## the reaction Ru(C2H5)Cp(CO)2* → Ru(C2H4)Cp(CO)2* + H* on Ru(10-15)
harmonic transition-state theory on rev-vdW-DF2 results
remark: this method missed its lab check on barriers
base-10 logarithm of the forward reaction rate constant in s⁻¹ at 200 °C: 0.9
base-10 logarithm of the forward reaction rate constant in s⁻¹ at 300 °C: 2.9
base-10 logarithm of the forward reaction rate constant in s⁻¹ at 400 °C: 4.4
base-10 logarithm of the per-site reverse rate constant in s⁻¹ at 300 °C and unit coverages: -12.1
base-10 logarithm of the reactive sticking coefficient at 300 °C: 0.0